Calculations on Ti-alloyed polar Pca2₁ HfO2 with Ti on 3.12% of cation sites (stress-free, one quasi-random Hf31TiO64 cell, uniform polarization reversal through the tetragonal structure) with DFT (LDA) (remark: the same calculation in r2SCAN+rVV10 missed its lab check; real films switch at far lower fields) yield an intrinsic Ec from the steepest slope of the path (forward) of 18.6 MV/cm and a backward-switching intrinsic Ec, from the steepest gradient of the energy–polarization path of 18.5 MV/cm. With DFT (r2SCAN), we obtain for substitutional As (As(Si)) in Si (charge +1) an As off-centering distance d_off of 0.00 angstrom. Calculations on a neutral In atom on Ga's site in clean GaN(0001)-2×2 with Ga adatoms, strained by +3.0% in its plane (1.11 nm² cell) with r2SCAN+rVV10 yield a mean length of the In atom's bonds to the host (in an adatom's place) of 2.65 Å, a mean length of the In atom's bonds to the host (in the top atomic layer (a site that bears an adatom)) of 2.37 Å, a mean length of the In atom's bonds to the host (in the top atomic layer (a threefold site)) of 2.15 Å, a mean In–host bond length d_avg at a site in the third atomic layer of 2.16 angstrom and a mean length of the In atom's bonds to the host (in the fifth atomic layer) of 2.15 Å. Calculations on a-In-Ga-Zn-O (In:Ga:Zn = 2:2:1) containing an H_i defect (168-atom sample no. 3, Fermi level at the conduction band minimum, against ½H2) with DD-PBE0 (remark: a learned potential made the glass; not checked against measurements) yield a formation energy at the most stable site in charge state +1 of -0.59 eV and an energy of formation at the most favourable site (charge -1, only the hydride included at -1) of 0.42 eV. With scalar-relativistic r2SCAN, we obtain for a single gas-phase pair of neutral He and Mg atoms (lowest electronic state found) a HOMO level at 0.25 Å separation of -4.31 eV, a HOMO level at 0.3 Å separation of -4.30 eV, a HOMO level at 0.35 Å separation of -4.26 eV, a HOMO level at 0.4 Å separation of -4.14 eV, a HOMO level at 0.45 Å separation of -3.90 eV and a HOMO level at 0.5 Å separation of -3.99 eV. With RPBE//rev-vdW-DF2, we obtain for the reaction Al(iPr-amd)(CH3)2* → Al(iPr-amd)(CH3)* + CH3* on Al/Co-terminated CoAl(110) (iPr-amd: N,N'-diisopropylacetamidinate) (remark: the reactant is unbound in this method, so this means little) an Ea from the adsorbed reactant of 0.11 eV. Calculations on the gas-phase reaction PH2(OMe) → PH3 + HCHO with r2SCAN-D4//PBE0-D3(BJ) (remark: not checked against measurements) yield a one-step enthalpic barrier at 298 K of 285.0 kJ/mol. Calculations on C2H2* → CHC* + H* on Cu(111) with harmonic transition-state theory on optB88-vdW//rev-vdW-DF2 (remark: the same calculation in rev-vdW-DF2 missed its lab check on barriers) yield a log10 of the forward rate constant in s⁻¹ at 200 °C of -3.1, a log10 of the forward rate constant in s⁻¹ at 300 °C of -0.1, a log10 of the forward rate constant in s⁻¹ at 400 °C of 1.9, a log10 of the reverse rate constant in s⁻¹ at 300 °C, per site at unit coverages of 4.1 and a log10 γ at 300 °C, γ = reaction probability per gas-surface collision of -5.5. With HSE06 on r2SCAN geometries, we obtain for a Zn atom (bonded to 4 O at 1.96 to 2.07 Å) in amorphous In-Ga-Zn oxide (In:Ga:Zn = 1:1:4) (defect-free, quenched sample 1) (remark: such values missed their lab check; a learned potential made the glass) a ⁶⁷Zn quadrupolar coupling constant C_Q of 30.3 MHz. With ωB97M-V/C-PCM//B3LYP-D4, we obtain for the aqueous-phase Ge–Ge cleavage reaction of Ge(GeH3)(OH)2-GeH3 (a cluster model for Ge) with H3PO4 (3 further explicit waters, etchant at 1 mol/L, associative path) (remark: this method missed its lab check; in ωB97M-V/SMD it lies below a neighboring minimum, so is no barrier from that side) a free energy at 25 °C of the third activated complex (2 hydrogen transfers) with the separated reactants taken as zero of 125.1 kJ/mol. With ωB97M-V/SMD//B3LYP-D4 with no outer waters, we obtain for the reaction [Cd(H2O)7]²⁺ + F⁻ ⇌ [CdF(H2O)5]⁺ + 2 H2O in aqueous solution (remark: this method missed its lab check; the method's mean absolute error on like measurements is 8.1 log units) a log10 K_assoc at T = 25 °C of 12.9 and a standard reaction free energy ΔG° at 25 °C of -73.8 kJ/mol. Calculations on the Ru(0001)/ZrAl(001) junction between hcp Ru and CrB-type ZrAl (listed from the bottom up, matched at 8:3 surface cells, strained by up to 2.8%, each crystal's close-packed rows turned from the last one's by 9°) with LAK + Landauer transport (remark: the same calculation in r2SCAN missed its lab check on sharp joins of pure metals; an idealized interface) yield an area-specific resistance of 2.63 fΩ m², a ⟨R⟩ for electrons impinging from the bottom Ru lead of 85.7 %, a R̄ for electrons incident from the upper ZrAl of 39.4 % and a Landauer conductance divided by cross-sectional area of 0.2375 ×10¹⁵ S/m². With ωB97X-D3(BJ), we obtain for the gas-phase reaction Ti(N(CH3)2)4 + Si(NH2)4 → Ti(NHSi(NH2)3)(N(CH3)2)3 + HN(CH3)2 (second reactant: a molecular model of an amino group; surface modeled: silicon nitride) (remark: the new group bends back onto the metal, which a surface may not allow) a ΔS_rxn at 298 K and 1 bar of -3.5 J/(mol K) and a zero-point vibrational energy contribution to the heat of reaction of 3.8 kJ/mol. With rev-vdW-DF2, we obtain for NiF adsorbed on Ni-terminated δ-Ni2Si(100) (axes b < a < c) a net Bader charge of the adsorbate of -0.52 e, a work function shift on adsorption at 1 adsorbate per 1.05 nm² of 0.30 eV and a highest unscaled harmonic adsorbate frequency ω_max of 421 cm-1. With scalar-relativistic r2SCAN, we obtain for a single gas-phase pair of neutral Al and Zr atoms (lowest electronic state found, positive if the Zr end is positive) a dipole moment with the atoms 0.2 Å apart of -1.66 D, a dipole moment with the atoms 0.25 Å apart of 0.60 D, a dipole moment with the atoms 0.3 Å apart of 0.98 D, a dipole moment with the atoms 0.35 Å apart of 1.76 D, a dipole moment with the atoms 0.4 Å apart of 2.65 D and a dipole moment with the atoms 0.45 Å apart of 3.34 D. Calculations on anatase-phase TiO2 with 2 Ti replaced by Sc and 2 O replaced by F in a cell of 8 formula units (lowest arrangement found, stress-free, space group C2/m, the ideal anatase cell's axes a ≤ b, single domain at 0 K and fixed strain) with DFT (LDA) (remark: the same calculation in r2SCAN+rVV10 missed its lab check) yield an orientationally averaged static dielectric constant of 30.0, a static k-value in the a direction of 34.6, a static dielectric constant along b of 38.1 and a total (ionic + electronic) dielectric constant in the c direction of 17.4. Calculations on a C atom (in C3H9Si; bonded to 3 H and Si, and to W of the surface; one of 2 alike) of reacted SiHMe3 (split into C3H9Si (on W) and H (on W)) on clean W(110) surface (coverage 0.88 per nm²) with PBEsol ΔSCF on r2SCAN+rVV10 geometries (remark: not checked against measurements; other products may be lower) yield a core-level C 1s binding-energy shift (relative to C bonded to 3 H and Si in gaseous SiHMe3, after adding the adsorbate-free surface's work function) of -1.13 eV. Calculations on acetylacetone (enol) adsorbed on amorphous SiO2 with 4.1 OH/nm² (1.45 nm² cell) with HSE06-D3(BJ)//r2SCAN+rVV10 (remark: not checked against measurements; one patch of a glass that a learned potential made; the slab has a lower form) yield an E_ads of the molecule (negative = bound) of -1.18 eV. Calculations on Ge diffusion by exchange with a vacancy in CuAl2 (I4/mcm) (on Al's site, paired with a vacancy of Al) with optB86b-vdW on r2SCAN geometries (remark: not checked against measurements) yield an impurity–vacancy binding energy (positive if attractive) of 0.11 eV. Calculations on a Ga atom (bonded to 4 O; 2.80 Å from the defect) at interstitial H (charge -1; as H on metal; nearest metals Zn at 1.6 Å, Zn at 1.8 Å, Ga at 2.8 Å, Ga at 3.0 Å and In at 3.1 Å) in non-crystalline InGaZnO4 formed by cooling at 3 kelvin per picosecond with HSE06 on r2SCAN geometries (remark: such values missed their lab check; a learned potential made the glass; usually not the lowest form at this charge) yield a ⁷¹Ga QCC (C_Q) of 27.8 MHz. Calculations on TlBi2 (P6/mmm) (r2SCAN structure) with HSE06 + Boltzmann transport with a constant mean free path (remark: not checked against measurements; without dispersion, so weakly bound layers or chains may lie too far apart; the lattice has imaginary phonons at 295 K in one or more functionals) yield a transverse Lorentz-force magnetoresistance Δρ/ρ (mean over three axes, B × MFP = 100 T nm) of 1.8 %, a transverse Lorentz-force magnetoresistance Δρ/ρ (mean over three axes, B × MFP = 1000 T nm) of 37 %, a three-axis-averaged longitudinal orbital magnetoresistance at Bλ = 100 T·nm of 0.55 % and a three-axis-averaged longitudinal orbital magnetoresistance at Bλ = 1000 T·nm of 8.3 %. With PBEsol + Boltzmann transport with a constant mean free path, we obtain for Al5Mo (R-3c) (r2SCAN structure) (remark: the same calculation in r2SCAN missed its lab check) an apparent charge-carrier density from the modulus of the mean Hall constant at 295 K of 1.67 ×10²² cm⁻³ and a Hall mobility per nanometre of carrier mean free path (T = 295 K) of 1.74 cm²/Vs. With r2SCAN with spin–orbit coupling + Boltzmann transport with a constant mean free path, we obtain for Hf3Au2Al (Fd-3m) (r2SCAN structure) (remark: the same calculation in r2SCAN missed its lab check) an initial slope dρ_H/dB of the ordinary Hall resistivity at 295 K (negative if electron-like) of -1.25 ×10⁻¹⁰ m³/C. Calculations on the gas-phase ion-pair formation e⁻ + GeEt2 → GeEt⁺ + C2H5⁻ + e⁻ with CCSD(T)//ωB97X-D3(BJ) (remark: not checked against measurements) yield a thermochemical threshold at 0 K of 9.69 eV.